Simulation summary

We ran PBE+D3(BJ) on As₂Sb₂SeS₂Te₃ [P-1, No. 2] and found that its alloy formation enthalpy from the C2/m parent compounds As₂Sb₂S₃Te₃ and As₂Sb₂Se₃Te₃ is -0.674 meV atom⁻¹.